First-principles data

| Compound | Space group | Method | Remark | ω_max(Γ) [cm^-1] |
|---|---|---|---|---|
| Sc4Sb3Se | Pmm2 | PET-OMat-S (machine-learned potential) | without LO-TO splitting | 270 |
| Al3CuP2Te2 | P-4m2 | PBEsol+U+SOC | without LO-TO splitting | 416 |
| Sc2Sr2O5 | P4/mmm | rigid-ion Morse (force field) | without LO-TO splitting | 860 |
| Zn4RuMn | Immm | PBEsol | not the ground state; without LO-TO splitting | 264 |
| IrNbSi | F-43m | PET-OMat-S (machine-learned potential) | without LO-TO splitting | 285 |
| Au7Ge | Fm-3m | PET-OMat-S (machine-learned potential) | without LO-TO splitting | 132 |
| Au5AlP | P4/mmm | r²SCAN | without LO-TO splitting | 208 |
| WTi2VO8 | P2/m | CHGNet 0.3.0 (machine-learned potential) | without LO-TO splitting | 663 |